TiTaNi2Al4 (Pmm2) / SevenNet-0 (machine-learned potential) (remark: doubtful: it relaxed to a cell whose proportions differ from the given one's by over 8%) / isotropic shear modulus μ (Hill approximation): 29.22 GPa / Young's modulus (Voigt–Reuss–Hill average): 81.85 GPa